DFT results

crystal  system  method  remark  result
boron-doped wurtzite Al0.75Sc0.25N (8.33% of cation sites)  (0001) film at +1% biaxial strain, one quasi-random Al32Sc12B4N48 cell, single domain  DFT (PBEsol)  not checked against measurements  elastic constant C11 275 GPa; elastic constant C12 129 GPa; elastic constant C13 117 GPa; elastic constant C33 195 GPa; elastic constant C44 100 GPa
wurtzite Al0.67Sc0.33N co-doped with Mg (8.33% of cation sites) and Si (8.33% of cation sites)  stress-free, one quasi-random Al24Sc16Si4Mg4N48 cell, single domain  r2SCAN meta-GGA  not checked against measurements  elastic constant C11 296 GPa; elastic constant C12 141 GPa; elastic constant C13 127 GPa; elastic constant C33 197 GPa; elastic constant C44 98 GPa
polar orthorhombic (Pca21) HfO2 with Al on 12.5% of the cation sites, Si on 6.25% of the cation sites and compensating vacancies on 3.12% of the O sites  stress-free, one quasi-random Hf26Al4Si2O62 cell, single domain, axis 1 the long one and 3 along the polarization as counted from fluorite  r²SCAN+rVV10  not checked against measurements  elastic constant C11 300 GPa; elastic constant C22 353 GPa; elastic constant C33 345 GPa; elastic constant C23 119 GPa; elastic constant C13 105 GPa; elastic constant C12 134 GPa
wurtzite AlN co-doped with Ca (16.7% of cation sites) and Zr (16.7% of cation sites)  stress-free, one quasi-random Al32Ca8Zr8N48 cell, single domain  r2SCAN meta-GGA  not checked against measurements  elastic constant C11 266 GPa; elastic constant C12 129 GPa; elastic constant C13 113 GPa; elastic constant C33 220 GPa; elastic constant C44 80 GPa
lutetium-doped wurtzite Ga0.75Sc0.25N (4.17% of cation sites)  stress-free, one quasi-random Ga34Sc12Lu2N48 cell, single domain  DFT (PBEsol)  not checked against measurements  elastic constant C11 276 GPa; elastic constant C12 135 GPa; elastic constant C13 117 GPa; elastic constant C33 236 GPa; elastic constant C44 73 GPa
polar orthorhombic Hf0.5Zr0.5O2 (space group 29) with cation-site Sc at 6.25% and compensating O vacancies on 1.56% of the O sublattice  (111) film at 0% biaxial strain, one quasi-random Hf15Zr15Sc2O63 cell, single domain, axis 1 the long one and 3 along the polarization as counted from fluorite  DFT-LDA  not checked against measurements  elastic constant C11 401 GPa; elastic constant C22 397 GPa; elastic constant C33 393 GPa; elastic constant C23 138 GPa; elastic constant C13 132 GPa; elastic constant C12 167 GPa
wurtzite GaN with Y on 16.7% of the cation sites  (0001) film at +2% biaxial strain, one quasi-random Ga40Y8N48 cell, single domain  r2SCAN meta-GGA  not checked against measurements  elastic constant C11 263 GPa; elastic constant C12 109 GPa; elastic constant C13 101 GPa; elastic constant C33 255 GPa; elastic constant C44 84 GPa
wurtzite AlN co-doped with Be (12.5% of cation sites) and Ti (12.5% of cation sites)  stress-free, one quasi-random Al36Be6Ti6N48 cell, single domain  DFT (PBEsol)  not checked against measurements  elastic constant C11 345 GPa; elastic constant C12 141 GPa; elastic constant C13 124 GPa; elastic constant C33 260 GPa; elastic constant C44 105 GPa
yttrium-doped wurtzite GaN (8.33% of cation sites)  (0001) film at +2% biaxial strain, one quasi-random Ga44Y4N48 cell, single domain  r²SCAN+rVV10  not checked against measurements  elastic constant C11 294 GPa; elastic constant C12 111 GPa; elastic constant C13 98 GPa; elastic constant C33 303 GPa; elastic constant C44 91 GPa
o-HfO2 (Pca2₁, polar)  (101) film at +3% biaxial strain, single domain, axis 1 the long one and 3 along the polarization as counted from fluorite  DFT-LDA  not checked against measurements  elastic constant C11 322 GPa; elastic constant C22 404 GPa; elastic constant C33 384 GPa; elastic constant C23 117 GPa; elastic constant C13 89 GPa; elastic constant C12 102 GPa
wurtzite GaN co-doped with Be (12.5% of cation sites) and Ti (12.5% of cation sites)  stress-free, one quasi-random Ga36Be6Ti6N48 cell, single domain  r²SCAN+rVV10  not checked against measurements  elastic constant C11 339 GPa; elastic constant C12 137 GPa; elastic constant C13 111 GPa; elastic constant C33 333 GPa; elastic constant C44 91 GPa
Pca2_1 Hf0.5Zr0.5O2:(Al,Ge) with 12.5% Al and 6.25% Ge on the cation sublattice and 3.12% charge-compensating V_O on the O sublattice  stress-free, one quasi-random Hf13Zr13Al4Ge2O62 cell, single domain, axis 1 the long one and 3 along the polarization as counted from fluorite  DFT (PBEsol)  not checked against measurements; the polar phase is strongly distorted  elastic constant C11 239 GPa; elastic constant C22 310 GPa; elastic constant C33 297 GPa; elastic constant C23 115 GPa; elastic constant C13 67 GPa; elastic constant C12 98 GPa